Calculated properties

Task: estimate the hybrid DFT (HSE06) result for BaNpTaO6 [P-31c, no. 163].
Answer: computed VBM–CBM gap 3.03 eV

Q: What does hybrid DFT (HSE06) give for Rb2Hg2SnI4 [I4/mmm, no. 139]?
A: The computed VBM–CBM gap is 0.00 eV.

Task: estimate the hybrid DFT (HSE06) result for RbAg2NbBr8 [P-1, no. 2].
Answer: computed VBM–CBM gap 0.75 eV

Q: What does hybrid DFT (HSE06) give for Rb2Ba2US6 [C2/m, no. 12]?
A: The computed VBM–CBM gap is 2.40 eV.